Simulation summary

r²SCAN, without spin-orbit coupling, over all directions run on orthorhombic LaBiAl2O6 (space group No. 36) finished: electron band mass = 0.41 m₀
r²SCAN run on WMn4Pb4 (space group C2/m) finished: total magnetic moment per atom = 1.62 μB/atom
r²SCAN run on trigonal CuBe2AlO4 (space group No. 164) finished: mass density = 4.32 g/cm³, energy above the lowest-energy combination of other phases = 2 meV per atom, cohesion energy = 5.94 eV/atom
r²SCAN run on tetragonal Y13N15 (space group No. 129) finished: elongation of the Wulff polyhedron = 1, proportion of the equilibrium particle surface occupied by the dominant facet type = 98 %
r²SCAN+rVV10 run on SrBi2O4 (space group Pnma) finished: total magnetic moment per atom = 0.00 μB/atom
HSEsol run on triclinic La12AgBiMg5Pt5O36 (space group No. 2) finished: average volume per atom = 12.6 Å³ per atom
r²SCAN+rVV10 run on tetragonal Ba3Pd2O4Br2 (space group No. 139) finished: mass density = 6.55 g/cm³, energy above the lowest-energy combination of other phases = 38 meV per atom, cohesion energy = 4.75 eV/atom, Fermi-level density of states = 0.18 per eV per atom
r²SCAN run on cubic Y2Ni7Pt48Zn7 (space group No. 225) finished: average volume per atom = 14.9 Å³ per atom
HSE06 run on Hf8Ti16O47Te (space group Cm) finished: calculated band gap E_g = 2.74 eV
r²SCAN run on monoclinic Zr7C3Se6 (space group No. 12) finished: E_form = -1.38 eV/atom
r²SCAN+rVV10, with faces that a learned potential relaxed and DFT didn't run on Ca3C18F2 (space group P-62m) finished: formation energy of a 5 nm nanoparticle from MLIP-relaxed slabs (no DFT relaxation) = -0.466 eV/atom
r²SCAN+D4 run on monoclinic TaWSe4 (space group No. 10) finished: modulus of rigidity (G) = 27 GPa, elastic modulus (E) = 65 GPa